{"compound": "alpha-quartz SiO2", "space_group": "P3221", "system": "B on Si's site next to Mg on Si's site, charge 0, C1 symmetry, local vibrational mode: the 3rd highest of 4, in a phonon gap", "method": "RPBE at r2SCAN's lattice", "remark": "its lab check passed, but had no case like this; may lie within the host's longitudinal optical band", "harmonic wavenumber [cm-1]": 877}
{"compound": "amorphous In-Zn-O with In:Zn = 1:5", "system": "Zn atom (neighbours O at 1.87, 1.92 and 2.00 Å; nearest metal In at 2.81 Å; 2.88 Å from the defect) at an O vacancy holding one H (charge 0; as H on metal; the missing O was bonded to 2 In and 1 Zn; nearest metals In at 2.3 Å, Zn at 2.5 Å, Zn at 2.6 Å, In at 2.7 Å and In at 2.8 Å)", "method": "HSE06 on r2SCAN geometries", "remark": "a learned potential made the glass; the structure isn't a minimum in HSE06; this form is never the stable one in HSE06", "net s spin on the atom (in its PAW sphere) [electrons]": 0.033, "net p spin on the atom (in its PAW sphere) [electrons]": 0.053, "net d spin on the atom (in its PAW sphere) [electrons]": 0.014}
{"compound": "transition state of the gas-phase protolysis NiCp2 + N2H4 → Ni(NH2NH)Cp + CpH", "system": "along the singlet reaction coordinate", "method": "ωB97X-D3(BJ)", "magnitude of the imaginary frequency [cm-1]": 1038, "total Hirshfeld charge on the first reactant's atoms [e]": 0.00}
{"compound": "BH3 adsorbed on Ru(0001) precovered with 11.8 F per nm²", "system": "1.02 nm² cell", "method": "rev-vdW-DF2", "shortest bond from adsorbate B to surface Ru [Å]": 2.17, "shortest bond from adsorbate H to surface Ru [Å]": 1.86, "longest B-H bond length within the adsorbate [Å]": 1.30}
{"compound": "Mo(N(CH3)2)(NH3)(ad) → Mo(NH3)(ad) + N(CH3)2(ad) (β-Mo2N(001) slab, Mo/N termination)", "method": "harmonic transition-state theory on RPBE//rev-vdW-DF2", "log10 of the forward rate constant in s⁻¹ (200 °C)": 5.1, "log10 of the forward rate constant in s⁻¹ (300 °C)": 6.7, "log10 of the forward rate constant in s⁻¹ (400 °C)": 7.8, "log10 of the backward rate constant in s⁻¹ (300 °C, per site at unit coverages)": 9.8}
{"compound": "dissociation of gaseous Zr(OH)3⁻ into Zr(OH)2⁻ and OH", "method": "ωB97M-V//ωB97X-D3(BJ)", "remark": "not checked against measurements", "dissociation energy at 0 K [eV]": 5.32}
{"compound": "Y in place of Hf paired with a vacancy of O at the 180° domain wall on (100) in polar orthorhombic (Pca21) Hf0.5Zr0.5O2", "system": "with the tetragonal pattern kept and the polar layers in register, cations ordered in planes that alternate along c, charge +1, defect at (0, 0, 0) and (0.25, -0.25, 0.25) of the non-polar parent's cell, 3-fold O site, one defect per 51 Å² of wall, wall moving with oxygen staying in its cation tetrahedron", "method": "r2SCAN+rVV10", "remark": "not checked against measurements; the defect changes its form as the wall passes; a layer can be half reversed, so the wall's places are only nominal; the wall slides freely from some places; the fixed cell favours places midway through a step; depends on the cell's width; uncorrected for its images' field, which can attract the wall", "highest overall climb for the wall to pass the defect (easier direction) [eV]": 0.982, "highest overall climb for the wall to pass the defect (harder direction) [eV]": 1.119}
{"compound": "clean α-Al2O3(0001) slab", "system": "F atom (bonded to Si; one of 2 alike) of intact adsorbed SiF4, at a coverage of 0.73/nm²", "method": "PBEsol ΔSCF on r2SCAN+rVV10 geometries", "remark": "not checked against measurements; partly dissociated, with a bond stretched by over 18%; a bond of the surface opens", "core-level F 1s binding-energy shift (relative to F bonded to Si in gaseous SiF4) [eV]": -2.34}
{"compound": "gaseous Mg(SiH3)Cl", "system": "name: chloro(silyl)magnesium", "method": "CCSD(T)//ωB97X-D3(BJ)", "remark": "not checked against measurements", "vertical ionization energy [eV]": 9.68, "adiabatic ionization energy [eV]": 8.96, "vertical electron affinity [eV]": 0.17, "adiabatic electron affinity [eV]": 0.84, "anion vertical detachment energy [eV]": 1.50}
{"compound": "Si(100)-(2×1), with one H on each dimer atom", "system": "gain peak (mostly the C-H stretch of CH bonded to two C and Hf) in the infrared difference spectrum (after less before, reacting groups only, field normal to the surface, 20 cm-1 line width) of the step Si-H* + HfCp(NMe2)3 → Si-Hf(C5H5)(NMe2)2* + HNMe2, 1.2 nm² cell", "method": "r2SCAN+rVV10", "remark": "not checked against measurements; this method's intensities are noisy on Si and Ge, and weak ones by twofold or more; the product may have lower forms", "infrared intensity gained (per cell, as that of one line of the same height) [km/mol]": 1.2}
{"compound": "bare amorphous InGaZnO4 substrate", "system": "surface Zn atom (bonded to 3 O, and to P of the adsorbate; 1.6 Å below the adsorbate-free surface's top heavy atom) beside intact adsorbed PH3, at a coverage of 0.86/nm²", "method": "PBEsol ΔSCF on r2SCAN+rVV10 geometries", "remark": "its lab check passed, but had no case like this; one small patch, and a learned potential made the glass", "core-level Zn 2p3/2 binding-energy shift (relative to the substrate's own line) [eV]": 0.60}
{"compound": "unpassivated Mo(110) surface", "system": "reaction AlHMe2 → AlMe2* + H* (dissociative adsorption), 1.12 nm² supercell", "method": "RPBE//r2SCAN+rVV10", "remark": "not checked against measurements", "adsorption energy before reaction (negative if bound) [eV]": -1.72, "reaction energy (from the separated reactants to the product) [eV]": -1.75}